## KSrTiTaO6 (space group Cm)
evGW0 from r²SCAN results
lowest direct quasiparticle bandgap at the evGW₀ level: 4.33 eV

## Be3GeP2S2 (space group P-4m2)
evGW0 from r²SCAN results
lowest direct quasiparticle bandgap at the evGW₀ level: 3.18 eV

## Mg2PbAs2 (space group P-3m1)
evGW0 from r²SCAN results
lowest direct quasiparticle bandgap at the evGW₀ level: 1.09 eV

## AlS3Y (space group Ama2)
evGW0 from r²SCAN results
lowest direct quasiparticle bandgap at the evGW₀ level: 4.35 eV

## O3Rb2Sn2 (space group I2_13)
evGW0 from r²SCAN results
lowest direct quasiparticle bandgap at the evGW₀ level: 3.00 eV

## Al2AsLiS2 (space group I-4m2)
evGW0 from r²SCAN results
lowest direct quasiparticle bandgap at the evGW₀ level: 3.68 eV

## Li2MgNb4O8 (space group R-3m)
evGW0 from r²SCAN results
lowest direct quasiparticle bandgap at the evGW₀ level: 2.69 eV

## ScSe2 (space group C2/m)
evGW0 from r²SCAN results
lowest direct quasiparticle bandgap at the evGW₀ level: 2.31 eV

## Mg2N2Zn (space group I4/mmm)
evGW0 from r²SCAN results
lowest direct quasiparticle bandgap at the evGW₀ level: 4.12 eV

## As4Ru (space group P-1)
evGW0 from r²SCAN results
lowest direct quasiparticle bandgap at the evGW₀ level: 1.15 eV

## wurtzite aluminum nitride
evGW0 from r²SCAN results
lowest direct quasiparticle bandgap at the evGW₀ level: 6.60 eV
measured: band gap 6.02 eV

## Zn4Sb2Te3 (space group P2221)
evGW0 from r²SCAN results
lowest direct quasiparticle bandgap at the evGW₀ level: 2.05 eV

## Ga2HgSe2 (space group P-6m2)
evGW0 from r²SCAN results
lowest direct quasiparticle bandgap at the evGW₀ level: 2.48 eV

## B2BeGeP4 (space group I-4)
evGW0 from r²SCAN results
lowest direct quasiparticle bandgap at the evGW₀ level: 2.05 eV

## KNa5O6 (space group Amm2)
evGW0 from r²SCAN results
lowest direct quasiparticle bandgap at the evGW₀ level: 6.85 eV

## Al3La3LiSe14Y3 (space group P3)
evGW0 from r²SCAN results
lowest direct quasiparticle bandgap at the evGW₀ level: 4.01 eV